DFT results

wurtzite-structure ZnO with 50% of its cation sites occupied by Ca, unstressed single-domain crystal, disorder represented by a single Zn24Ca24O48 quasirandom cell
functional: r²SCAN+rVV10
remark: this method missed its lab check
piezoelectric strain coefficient d33,f of a laterally clamped film, along c: 24.14 pm/V